Calculated properties

1. tetragonal Ir2VTiCa (I-4m2): r2SCAN interband ε2 (3 eV) 11, interband ε2 (5 eV) 16
2. orthorhombic Ga5Ni6Mg (Cmmm): r2SCAN interband ε2 (3 eV) 7.9, interband ε2 (5 eV) 10
3. orthorhombic SnCdSbAs (I2_12_12_1): r2SCAN+rVV10 interband ε2 (0.5 eV) 3.4, interband ε2 (0.75 eV) 3.6, interband ε2 (1 eV) 4.3, interband ε2 (1.25 eV) 7.2, interband ε2 (1.5 eV) 14, interband ε2 (2 eV) 11
4. monoclinic In4Zn2Ca3 (C2/m): r2SCAN interband ε2 (3 eV) 14, interband ε2 (5 eV) 4.4
5. Ga5P3Te3 (Pmm2): r2SCAN+rVV10 interband ε2 (3 eV) 9.8, interband ε2 (5 eV) 15
6. orthorhombic GaZn2Au4 (Cmcm): r2SCAN interband ε2 (3 eV) 7.5, interband ε2 (5 eV) 3.7
7. monoclinic Bi2Pd2K (C2/m): r2SCAN+rVV10 interband ε2 (0.5 eV) 16, interband ε2 (0.75 eV) 16, interband ε2 (1 eV) 20, interband ε2 (1.25 eV) 23, interband ε2 (1.5 eV) 16, interband ε2 (2 eV) 14
8. monoclinic Ir2Sr3Ge4 (C2/m): r2SCAN interband ε2 (0.5 eV) 28, interband ε2 (0.75 eV) 22, interband ε2 (1 eV) 22, interband ε2 (1.25 eV) 21, interband ε2 (1.5 eV) 21, interband ε2 (2 eV) 11